Calculated properties

| formula | symmetry | case | theory | result |
|---|---|---|---|---|
| Ru2NiCuAl4 | I4mm | (100) surface, 6.0 Å film | DFT (PBEsol) | density of states within about 0.2 eV of the Fermi level 0.649 states/eV per atom |
| rubidium potassium silver phosphide (Rb₃KAg₂P₂) | Pm | neutral K vacancy (V_K), 32-atom simulation cell, with respect to the elemental phases | r2SCAN+rVV10 | formation energy 1.57 eV |
| TiTaAl | - | (10-10) film, about 8 Å thick, with Ga for the outermost Al | DFT (r2SCAN) | density of states within about 0.2 eV of the Fermi level 0.814 states/eV per atom |
| Pt-In compound Pt₁₁In₅ | P2/m | - | hybrid DFT (HSE06) | density of states within about 0.4 eV of the Fermi level 0.348 states/eV per atom |